Computed values

the gas-phase dissociative ionization e⁻ + TeHPh → TePh + H⁺ + 2 e⁻ was studied in CCSD(T)//ωB97X-D3(BJ) (remark: not checked against measurements), where its 0 K thermochemical threshold energy equals 16.25 eV. the InI2 + F⁻ channel of DEA to gaseous InFI2 was studied in B2GP-PLYP-D3(BJ)//ωB97X-D3(BJ) (remark: not checked against measurements), where its 0 K thermochemical threshold energy equals 1.01 eV. the gas-phase ion-pair formation e⁻ + ZrCl4(PMe3) → ZrCl4⁻ + PMe3⁺ + e⁻ was studied in ωB97M-V//ωB97X-D3(BJ) (remark: not checked against measurements), where its 0 K thermochemical threshold energy equals 7.12 eV. Within B2GP-PLYP-D3(BJ)//ωB97X-D3(BJ), the gas-phase electron-impact reaction e + RuH2(CO)3 → RuH2(CO)2⁺ + CO + 2e with rearrangement of the cation (remark: not checked against measurements) is found to have a 0 K thermochemical threshold energy of 10.05 eV. electron ionization of gaseous H2SO4 with neutral loss of SO2(OH) to leave OH⁺ and 2 free electrons (parent molecule: sulfuric acid) was studied in PBE0-D3(BJ)//ωB97X-D3(BJ) (remark: not checked against measurements), where its 0 K thermochemical threshold energy equals 16.69 eV. the gas-phase dissociative electron attachment e⁻ + ZrCl3(OEt) → ZrCl3⁻ + OEt was studied in B2GP-PLYP-D3(BJ)//ωB97X-D3(BJ) (remark: not checked against measurements; a ground state's spin is unsure; spin-contaminated; a structure keeps a stray imaginary mode), where its 0 K thermochemical threshold energy equals 3.84 eV. Within ωB97M-V//ωB97X-D3(BJ), the gas-phase ion-pair formation e⁻ + Ta(NtBu)(NEtMe)3 → Ta(NtBu)(NEtMe)2⁻ + NEtMe⁺ (rearranged) + e⁻ (remark: not checked against measurements) is found to have a 0 K thermochemical threshold energy of 8.65 eV. the gas-phase dissociative ionization e⁻ + SnMe2(OH)2 → SnMe2(OH)⁺ + OH + 2 e⁻ was studied in r2SCAN-D4//ωB97X-D3(BJ) (remark: not checked against measurements), where its 0 K thermochemical threshold energy equals 10.58 eV.